Calculated properties

Sc2MnCuSi4 (Amm2) by PET-OMat-S (machine-learned potential) => arithmetic mean of the Voigt and Reuss shear moduli 52.79 GPa, E_VRH 135.9 GPa, Poisson's ratio (Hill) 0.287, speed of sound (longitudinal, polycrystalline) 6.422 km/s, shear sound speed (polycrystalline) 3.509 km/s, θD from elastic constants 467.0 K
tetragonal lithium mercury gallium telluride (LiHg2GaTe4) (I-4) by r²SCAN => arithmetic mean of the Voigt and Reuss shear moduli 14.33 GPa, E_VRH 37.76 GPa, elastic constant C11 46.59 GPa, elastic constant C12 29.22 GPa, elastic constant C13 27.90 GPa
GaBPAs (Pmm2) by PET-MAD-S 1.6 (machine-learned potential) => arithmetic mean of the Voigt and Reuss shear moduli 75.38 GPa, E_VRH 182.3 GPa, Poisson's ratio (Hill) 0.209, theoretical Vickers hardness (Hv, empirical model) 11.38 GPa, speed of sound (longitudinal, polycrystalline) 6.652 km/s, shear sound speed (polycrystalline) 4.034 km/s
tetragonal strontium zirconium titanium nitride (Sr2ZrTiN4) (P4mm) by PET-MAD-S 1.6 (machine-learned potential) => arithmetic mean of the Voigt and Reuss shear moduli 41.72 GPa, E_VRH 111.8 GPa, elastic constant C11 148.6 GPa, elastic constant C12 135.6 GPa, elastic constant C13 74.70 GPa, elastic constant C33 179.3 GPa